Relaxed structures from a DFT study of Ir on Si's site at the 30° Shockley partial in Si (Fd-3m)

They can include metastable forms and reference structures, such as a clean host or a free molecule. Learned potentials proposed many of the starting structures, and made any amorphous part.

The defect in the dipole's cell (IrSi575, charge -1), relaxed in r2SCAN:
576
Lattice="20.5541 -18.8822 0.9265 19.5229 18.8822 -0.7957 0 0 15.3992" pbc="T T T"
Si 11.99 9.036 -0.317
Si 27.572 9.812 -0.259
Si 25.388 6.664 -0.163
Si 25.365 9.013 -0.179
Si 14.23 9.817 -0.205
Si 14.252 12.185 -0.188
Si 16.551 3.534 -0.081
Si 23.233 3.527 -0.057
Si 16.499 5.89 -0.149
Si 23.176 5.88 -0.117
Si 18.725 6.669 -0.119
Si 18.705 9.026 -0.139
Si 20.93 9.807 -0.133
Si 20.937 12.164 -0.108
Si 23.158 12.948 -0.132
Si 16.494 12.961 -0.12
Si 16.548 15.323 -0.051
Si 23.192 15.305 -0.07
Si 21.023 2.741 -0.038
Si 18.793 16.109 -0.024
Si 12.379 -0.413 0.142
Si 18.916 -0.397 0.087
Si 14.55 0.389 0.071
Si 21.121 0.386 0.073
Si 12.422 -2.781 0.266
Si 25.777 -2.729 0.27
Si 28.09 -6.649 0.409
Si 10.288 -6.04 0.435
Si 10.284 -3.731 0.435
Si 30.319 -5.818 0.511
Si 30.332 -3.425 0.458
Si 8.05 -6.737 0.556
Si 5.877 -2.775 0.669
Si 32.6 -2.701 0.756
Si 5.95 -0.393 0.845
Si 3.785 0.409 0.935
Si 32.756 -0.321 0.954
Si 39.523 -0.404 1.071
Si 37.324 0.4 1.117
Si 4.063 2.764 1.158
Si 6.331 3.531 1.24
Si 6.376 5.897 1.317
Si 33.094 3.579 1.411
Si 33.124 5.922 1.467
Si 8.625 6.652 1.518
Si 28.711 6.692 1.617
Si 28.693 9.034 1.635
Si 10.873 9.85 1.58
Si 9.185 -0.626 1.716
Si 30.966 2.597 1.675
Si 10.95 2.695 1.68
Si 13.135 5.883 1.681
Si 26.511 5.881 1.749
Si 15.355 9.035 1.734
Si 13.173 3.518 1.763
Si 26.565 3.528 1.81
Si 19.844 5.881 1.814
Si 15.366 6.672 1.759
Si 22.062 6.662 1.807
Si 22.039 9.015 1.789
Si 17.588 9.813 1.782
Si 24.256 9.796 1.753
Si 24.254 12.145 1.774
Si 17.602 12.174 1.805
Si 19.834 12.956 1.824
Si 17.681 2.744 1.867
Si 24.361 2.743 1.867
Si 19.899 3.526 1.875
Si 19.882 15.313 1.892
Si 22.11 16.106 1.878
Si 15.597 -0.401 2.044
Si 22.277 -0.399 1.988
Si 11.244 0.367 2.037
Si 17.803 0.391 2.009
Si 24.483 0.39 1.961
Si 17.96 -16.112 2.085
Si 20.187 -15.318 2.071
Si 20.24 -12.959 2.147
Si 20.181 -3.535 2.117
Si 15.725 -2.755 2.13
Si 22.399 -2.751 2.126
Si 29.025 -0.214 2.083
Si 15.813 -12.17 2.197
Si 22.471 -12.172 2.165
Si 15.818 -9.819 2.226
Si 22.493 -9.81 2.196
Si 18.034 -9.03 2.19
Si 24.727 -9.023 2.245
Si 18.015 -6.676 2.179
Si 24.726 -6.655 2.227
Si 13.57 -5.91 2.242
Si 20.232 -5.89 2.171
Si 13.527 -3.556 2.192
Si 26.946 -3.471 2.231
Si 11.388 -9.074 2.347
Si 26.961 -5.849 2.307
Si 9.17 -2.887 2.326
Si 29.186 -2.612 2.328
Si 29.199 -9.846 2.404
Si 11.375 -6.735 2.37
Ir 31.19 0.439 2.432
Si 31.442 -6.648 2.467
Si 6.944 -5.963 2.499
Si 6.961 -3.623 2.543
Si 33.685 -5.88 2.645
Si 33.718 -3.508 2.701
Si 7.255 0.365 2.693
Si 35.979 -2.75 2.795
Si 2.712 -0.407 2.852
Si 0.521 0.4 2.9
Si 36.11 -0.379 2.985
Si 33.899 0.461 3.07
Si 7.477 2.706 3.148
Si 34.186 2.799 3.302
Si 32.021 6.693 3.415
Si 9.747 3.435 3.536
Si 29.826 3.617 3.514
Si 9.752 5.828 3.477
Si 29.797 5.947 3.53
Si 11.99 9.036 3.532
Si 11.987 6.654 3.578
Si 14.227 9.826 3.643
Si 27.586 9.798 3.585
Si 14.318 2.737 3.73
Si 27.66 2.752 3.747
Si 16.495 5.885 3.7
Si 23.186 5.879 3.73
Si 18.721 6.666 3.73
Si 25.398 6.667 3.679
Si 18.705 9.025 3.708
Si 25.37 9.017 3.667
Si 20.931 9.807 3.715
Si 14.243 12.199 3.658
Si 20.944 12.165 3.737
Si 23.167 12.949 3.714
Si 16.486 12.969 3.726
Si 21.031 2.741 3.809
Si 16.545 3.527 3.77
Si 23.24 3.525 3.787
Si 16.531 15.332 3.793
Si 23.214 15.307 3.773
Si 18.775 16.113 3.824
Si 18.957 -0.396 3.925
Si 25.51 -0.397 3.94
Si 21.162 0.388 3.91
Si 27.68 0.387 3.904
Si 21.273 -16.114 3.988
Si 16.876 -15.309 4.034
Si 23.515 -15.32 4.016
Si 19.057 -2.75 4.031
Si 12.227 -0.43 4.047
Si 14.439 0.386 3.951
Si 16.914 -12.956 4.105
Si 23.575 -12.96 4.092
Si 19.132 -12.17 4.08
Si 19.145 -9.814 4.111
Si 21.368 -9.031 4.117
Si 21.351 -6.675 4.104
Si 16.901 -5.895 4.105
Si 23.576 -5.895 4.135
Si 16.849 -3.542 4.054
Si 23.53 -3.54 4.072
Si 12.415 -2.777 4.122
Si 25.747 -2.74 4.116
Si 25.817 -12.183 4.159
Si 12.505 -9.854 4.24
Si 25.844 -9.815 4.183
Si 14.708 -9.039 4.16
Si 14.691 -6.688 4.154
Si 28.083 -9.031 4.3
Si 28.094 -6.649 4.257
Si 10.245 -5.921 4.291
Si 10.226 -3.559 4.298
Si 30.341 -3.437 4.3
Si 8.048 -6.736 4.406
Si 30.33 -5.826 4.359
Si 5.918 -2.795 4.51
Si 32.619 -2.711 4.641
Si 6.13 -0.432 4.631
Si 3.922 0.391 4.735
Si 30.829 0.589 4.827
Si 39.44 -0.397 4.918
Si 32.907 -0.377 5.047
Si 37.226 0.402 4.958
Si 4.082 2.756 4.995
Si 6.345 3.521 5.073
Si 6.385 5.891 5.158
Si 33.107 3.607 5.256
Si 33.127 5.941 5.325
Si 30.909 2.843 5.415
Si 8.63 6.651 5.362
Si 10.874 9.849 5.431
Si 10.923 2.681 5.545
Si 13.127 5.872 5.534
Si 28.709 6.688 5.494
Si 28.694 9.03 5.498
Si 13.159 3.503 5.617
Si 26.502 5.894 5.606
Si 15.361 6.665 5.607
Si 15.353 9.03 5.577
Si 22.039 9.014 5.636
Si 17.587 9.811 5.627
Si 24.255 9.793 5.601
Si 24.251 12.141 5.626
Si 17.605 12.172 5.645
Si 17.686 2.745 5.713
Si 24.348 2.745 5.726
Si 19.903 3.527 5.722
Si 26.546 3.545 5.657
Si 19.846 5.881 5.661
Si 22.064 6.662 5.652
Si 19.837 12.955 5.667
Si 19.888 15.314 5.728
Si 22.118 16.108 5.714
Si 15.632 -0.401 5.85
Si 28.92 -0.362 5.795
Si 17.828 0.392 5.83
Si 17.941 -16.117 5.942
Si 20.172 -15.322 5.926
Si 22.241 -0.4 5.873
Si 24.433 0.391 5.86
Si 20.229 -12.964 5.997
Si 15.816 -12.161 6.045
Si 22.46 -12.176 6.016
Si 22.483 -9.816 6.046
Si 18.035 -9.028 6.041
Si 18.013 -6.675 6.033
Si 20.23 -5.891 6.023
Si 13.534 -3.56 6.04
Si 20.177 -3.536 5.969
Si 15.73 -2.756 5.971
Si 22.393 -2.753 5.978
Si 11.092 0.348 5.987
Si 15.819 -9.813 6.077
Si 24.717 -9.035 6.096
Si 24.71 -6.673 6.075
Si 13.575 -5.914 6.083
Si 26.911 -3.517 6.075
Si 11.388 -9.078 6.169
Si 11.378 -6.74 6.17
Si 26.942 -5.881 6.153
Si 29.138 -2.692 6.154
Si 29.201 -9.847 6.251
Si 31.444 -6.65 6.32
Si 9.145 -2.877 6.303
Si 6.939 -5.966 6.352
Si 6.945 -3.628 6.421
Si 33.689 -5.887 6.509
Si 33.727 -3.517 6.579
Si 2.759 -0.402 6.636
Si 7.095 0.393 6.642
Si 35.99 -2.758 6.663
Si 0.558 0.4 6.688
Si 36.153 -0.394 6.912
Si 9.143 -0.624 6.957
Si 33.95 0.421 7.029
Si 7.449 2.724 7.016
Si 34.153 2.783 7.158
Si 9.745 5.833 7.33
Si 32.023 6.715 7.272
Si 9.733 3.444 7.391
Si 29.844 3.554 7.402
Si 29.822 5.907 7.402
Si 11.984 6.653 7.429
Si 11.992 9.033 7.381
Si 27.573 9.809 7.431
Si 16.5 5.889 7.547
Si 25.387 6.669 7.533
Si 25.364 9.016 7.519
Si 14.232 9.813 7.491
Si 14.258 12.181 7.506
Si 14.332 2.737 7.577
Si 27.655 2.766 7.583
Si 16.552 3.533 7.617
Si 23.229 3.529 7.641
Si 23.175 5.882 7.582
Si 18.727 6.669 7.578
Si 18.707 9.026 7.557
Si 20.932 9.806 7.564
Si 20.939 12.163 7.586
Si 23.159 12.947 7.563
Si 16.501 12.956 7.574
Si 16.56 15.315 7.64
Si 23.193 15.304 7.624
Si 27.805 0.416 7.704
Si 21.02 2.741 7.663
Si 18.803 16.107 7.671
Si 21.285 -16.116 7.827
Si 12.38 -0.413 7.841
Si 18.913 -0.397 7.791
Si 25.606 -0.394 7.772
Si 14.552 0.389 7.771
Si 21.116 0.387 7.778
Si 16.855 -15.318 7.89
Si 23.526 -15.325 7.854
Si 23.579 -12.965 7.934
Si 19.127 -12.175 7.931
Si 16.841 -3.538 7.906
Si 23.53 -3.536 7.922
Si 19.049 -2.751 7.883
Si 16.905 -12.961 7.957
Si 25.821 -12.193 8.003
Si 19.143 -9.818 7.962
Si 25.844 -9.823 8.03
Si 14.705 -9.036 8.013
Si 21.367 -9.033 7.968
Si 14.682 -6.686 8.008
Si 21.353 -6.675 7.955
Si 16.892 -5.892 7.957
Si 23.578 -5.893 7.985
Si 12.422 -2.781 7.965
Si 25.754 -2.745 7.965
Si 12.491 -9.822 8.095
Si 28.082 -9.038 8.15
Si 28.086 -6.657 8.107
Si 10.289 -6.04 8.133
Si 10.284 -3.731 8.134
Si 30.321 -5.832 8.208
Si 30.322 -3.442 8.151
Si 8.051 -6.739 8.251
Si 5.878 -2.778 8.365
Si 32.597 -2.713 8.509
Si 5.951 -0.395 8.534
Si 3.787 0.409 8.618
Si 39.559 -0.407 8.75
Si 37.373 0.398 8.791
Si 4.065 2.764 8.853
Si 6.333 3.53 8.938
Si 32.812 -0.37 8.953
Si 6.377 5.896 9.016
Si 33.114 3.607 9.127
Si 33.13 5.945 9.176
Si 8.625 6.651 9.217
Si 28.699 6.719 9.323
Si 28.687 9.054 9.339
Si 10.875 9.845 9.279
Si 9.182 -0.626 9.413
Si 10.949 2.694 9.379
Si 30.905 2.873 9.364
Si 13.135 5.882 9.381
Si 15.358 9.029 9.429
Si 13.173 3.518 9.463
Si 26.549 3.543 9.511
Si 19.844 5.883 9.515
Si 26.504 5.896 9.452
Si 15.368 6.668 9.457
Si 22.063 6.663 9.508
Si 22.039 9.017 9.489
Si 17.591 9.809 9.479
Si 24.256 9.798 9.453
Si 24.253 12.147 9.473
Si 17.609 12.168 9.501
Si 19.839 12.952 9.521
Si 17.682 2.745 9.568
Si 24.35 2.746 9.57
Si 19.899 3.528 9.577
Si 19.892 15.309 9.587
Si 22.117 16.105 9.575
Si 15.598 -0.399 9.747
Si 22.265 -0.399 9.7
Si 28.823 -0.373 9.69
Si 11.242 0.367 9.736
Si 17.804 0.392 9.714
Si 24.466 0.391 9.676
Si 17.966 -16.116 9.782
Si 20.19 -15.319 9.768
Si 20.239 -12.961 9.844
Si 20.179 -3.535 9.818
Si 15.726 -2.754 9.83
Si 22.395 -2.752 9.828
Si 15.819 -12.159 9.899
Si 22.469 -12.177 9.863
Si 15.82 -9.81 9.927
Si 22.486 -9.818 9.895
Si 18.036 -9.027 9.89
Si 24.718 -9.038 9.944
Si 18.015 -6.674 9.88
Si 24.709 -6.675 9.926
Si 13.57 -5.907 9.942
Si 20.232 -5.89 9.872
Si 13.528 -3.554 9.892
Si 26.902 -3.523 9.929
Si 11.387 -9.067 10.049
Si 26.94 -5.886 10.006
Si 9.169 -2.887 10.025
Si 29.127 -2.701 10.013
Si 30.894 0.612 9.97
Si 29.2 -9.848 10.103
Si 11.375 -6.729 10.071
Si 31.449 -6.655 10.164
Si 6.945 -5.966 10.198
Si 6.961 -3.625 10.242
Si 33.701 -5.904 10.348
Si 33.747 -3.54 10.41
Si 7.248 0.364 10.39
Si 36.016 -2.773 10.498
Si 2.736 -0.408 10.542
Si 0.554 0.4 10.584
Si 36.3 -0.417 10.704
Si 34.135 0.385 10.778
Si 7.476 2.705 10.847
Si 34.203 2.764 10.997
Si 32.029 6.712 11.124
Si 9.746 3.434 11.235
Si 9.751 5.827 11.177
Si 11.991 9.034 11.233
Si 29.803 3.708 11.263
Si 29.79 6.016 11.255
Si 11.987 6.652 11.279
Si 14.232 9.812 11.342
Si 27.585 9.8 11.296
Si 14.318 2.737 11.43
Si 27.659 2.77 11.437
Si 16.494 5.886 11.401
Si 23.185 5.882 11.433
Si 18.721 6.667 11.431
Si 25.396 6.674 11.384
Si 18.706 9.025 11.41
Si 25.368 9.023 11.37
Si 20.931 9.808 11.416
Si 14.255 12.178 11.358
Si 20.944 12.165 11.439
Si 23.168 12.95 11.415
Si 16.498 12.952 11.427
Si 21.03 2.743 11.513
Si 16.544 3.528 11.471
Si 23.239 3.527 11.494
Si 16.555 15.31 11.495
Si 23.215 15.308 11.475
Si 18.795 16.106 11.524
Si 18.96 -0.394 11.633
Si 25.536 -0.393 11.643
Si 21.165 0.39 11.623
Si 27.713 0.404 11.597
Si 21.283 -16.113 11.683
Si 16.887 -15.315 11.732
Si 23.522 -15.319 11.713
Si 19.058 -2.748 11.734
Si 12.224 -0.429 11.747
Si 14.437 0.386 11.651
Si 16.918 -12.958 11.804
Si 23.578 -12.96 11.791
Si 19.137 -12.171 11.779
Si 19.146 -9.814 11.811
Si 21.369 -9.031 11.817
Si 21.352 -6.674 11.805
Si 16.903 -5.892 11.806
Si 23.577 -5.894 11.836
Si 16.85 -3.539 11.755
Si 23.529 -3.537 11.775
Si 12.414 -2.776 11.823
Si 25.75 -2.742 11.82
Si 25.819 -12.184 11.859
Si 12.509 -9.838 11.944
Si 25.845 -9.816 11.883
Si 14.713 -9.03 11.862
Si 14.693 -6.681 11.855
Si 28.084 -9.034 12.001
Si 28.094 -6.653 11.956
Si 10.244 -5.917 11.992
Si 10.224 -3.556 11.998
Si 30.346 -3.443 11.996
Si 8.046 -6.734 12.111
Si 30.333 -5.832 12.053
Si 5.919 -2.796 12.21
Si 32.64 -2.735 12.331
Si 6.129 -0.432 12.334
Si 3.921 0.391 12.441
Si 30.958 0.605 12.43
Si 39.53 -0.408 12.621
Si 33.023 -0.405 12.672
Si 37.353 0.399 12.664
Si 4.083 2.756 12.696
Si 6.346 3.521 12.773
Si 6.385 5.891 12.859
Si 33.142 3.605 12.95
Si 33.143 5.943 13.022
Si 30.943 2.854 13.093
Si 8.63 6.651 13.063
Si 10.874 9.852 13.131
Si 10.922 2.681 13.245
Si 13.126 5.872 13.235
Si 28.713 6.691 13.232
Si 28.694 9.035 13.216
Si 13.158 3.503 13.318
Si 26.505 5.896 13.307
Si 15.36 6.664 13.309
Si 15.354 9.028 13.282
Si 22.037 9.016 13.338
Si 17.588 9.809 13.331
Si 24.254 9.794 13.305
Si 24.249 12.143 13.329
Si 17.685 2.746 13.414
Si 24.357 2.745 13.428
Si 19.902 3.528 13.424
Si 26.554 3.547 13.364
Si 19.845 5.883 13.362
Si 22.063 6.663 13.355
Si 17.607 12.17 13.354
Si 19.839 12.954 13.372
Si 19.891 15.312 13.436
Si 22.121 16.108 13.419
Si 15.629 -0.401 13.55
Si 29.017 -0.339 13.453
Si 17.825 0.393 13.532
Si 17.968 -16.114 13.637
Si 20.191 -15.315 13.623
Si 22.27 -0.396 13.578
Si 24.476 0.393 13.575
Si 20.239 -12.957 13.697
Si 15.827 -12.155 13.744
Si 22.468 -12.17 13.716
Si 22.49 -9.81 13.746
Si 18.04 -9.024 13.742
Si 18.017 -6.671 13.734
Si 20.234 -5.887 13.725
Si 13.533 -3.559 13.741
Si 20.182 -3.532 13.671
Si 15.73 -2.755 13.672
Si 22.399 -2.75 13.683
Si 11.089 0.348 13.688
Si 15.824 -9.807 13.777
Si 24.723 -9.027 13.796
Si 24.719 -6.663 13.775
Si 13.574 -5.912 13.784
Si 26.928 -3.5 13.776
Si 11.387 -9.073 13.873
Si 11.377 -6.736 13.871
Si 26.953 -5.869 13.852
Si 29.164 -2.679 13.85
Si 29.201 -9.846 13.953
Si 31.443 -6.645 14.022
Si 9.143 -2.876 14.005
Si 6.937 -5.964 14.056
Si 6.943 -3.626 14.123
Si 33.697 -5.904 14.2
Si 33.743 -3.542 14.265
Si 36.006 -2.769 14.349
Si 7.091 0.393 14.347
Si 2.767 -0.403 14.355
Si 0.569 0.399 14.418
Si 36.246 -0.411 14.564
Si 34.081 0.423 14.617
Si 9.141 -0.623 14.66
Si 7.447 2.724 14.718
Si 34.188 2.784 14.853
Si 9.745 5.833 15.031
Si 32.029 6.708 14.969
Si 9.732 3.444 15.092
Si 29.908 3.47 15.145
Si 29.85 5.851 15.113
Si 11.983 6.655 15.129
Si 14.331 2.737 15.276
Si 27.685 2.764 15.274
Si 27.93 0.433 15.436
Si 21.288 -16.115 15.531
Si 25.694 -0.378 15.478
Si 16.877 -15.31 15.581
Si 23.529 -15.323 15.556
Si 23.581 -12.962 15.636
Si 19.136 -12.169 15.631
Si 16.841 -3.538 15.606
Si 23.548 -3.524 15.623
Si 19.049 -2.751 15.583
Si 16.915 -12.955 15.655
Si 25.823 -12.189 15.704
Si 19.15 -9.812 15.662
Si 25.846 -9.819 15.731
Si 14.706 -9.038 15.713
Si 21.374 -9.025 15.668
Si 14.682 -6.688 15.707
Si 21.362 -6.668 15.655
Si 16.892 -5.893 15.657
Si 23.589 -5.882 15.686
Si 12.493 -9.827 15.791
Si 28.083 -9.032 15.851
